First-principles data

α-cristobalite SiO2(101) surface with 4.9 single silanol groups per nm², band of the O-H stretch of weakly hydrogen-bonded OH bonded to Si (the higher in wavenumber of 2 such; 2 modes per cell) at the reacting site before the step O-H* + HfCp(NMe2)3 → O-Hf(NMe2)3* + CpH, 1.6 nm² per periodic cell | r2SCAN+rVV10 (remark: such values missed their lab check in r2SCAN+rVV10; rough for a hydrogen-bonded group) | anharmonic wavenumber estimated from a Morse potential: 3582 cm⁻¹
amorphous InGaZnO4 with 6.9 OH per nm², band of the O-H stretch of weakly hydrogen-bonded OH bonded to two Zn (the lower in wavenumber of 2 such; one mode per cell) at the reacting site before the step O-MoO2Cl* + H2O → O-MoO2(OH)* + HCl (earlier: MoO2Cl2 binds at O-H and loses Cl as HCl), 1.2 nm² cell | r2SCAN+rVV10 (remark: such values missed their lab check in r2SCAN+rVV10; one small patch, and a learned potential made the glass; rough for a hydrogen-bonded group) | anharmonic wavenumber estimated from a Morse potential: 3493 cm⁻¹
β-Si3N4(0001) with NH2 and NH coverages of 6.0 and 6.0 nm⁻², band of the N-H stretch of weakly hydrogen-bonded NH bonded to two Si (one mode per cell) at the reacting site after the step N-H* + HfCl4 → N-HfCl3* + HCl, 1.5 nm² per periodic cell | r2SCAN+rVV10 (remark: such values missed their lab check in r2SCAN+rVV10; the product may have lower forms; rough for a hydrogen-bonded group) | anharmonic wavenumber estimated from a Morse potential: 3328 cm⁻¹